DFT results

PET-MAD-S 1.6 (machine-learned potential) predicts that Cs3RbCu2P2 in Pm has a formation enthalpy of -0.39 eV per atom.